r²SCAN+rVV10 gives CaLa2P in R-3m, no. 166 a states at the Fermi level of 0.39 per eV per atom. DFT-r2SCAN predicts that Ag7Au2In2 in C2/m has a states at the Fermi level of 0.29 per eV per atom.